Computed values

r2SCAN predicts that Cu substituting for Mo at the tetragonal MoSi2(110)/N-terminated TiN(111) coincidence interface (substituting on the most compressed Mo site, one solute atom per 0.71 nm², matched at 4:9 surface cells, rotated by 0.1°, TiN strained by 0.9% and 0.6%) (remark: not checked against measurements; an idealized interface, with no sites tried inside the TiN) has a solute segregation energy, referenced to a substitutional site in bulk MoSi2 (negative values favour segregation) of -0.82 eV.

r2SCAN predicts that Cu substituting for Si at the (211) twin boundary in C11b MoSi2 (substituting for Si 2.0 Å from the boundary plane, one solute atom per 0.85 nm²) (remark: not checked against measurements) has a solute segregation energy, referenced to a substitutional site in bulk MoSi2 (negative values favour segregation) of -0.29 eV.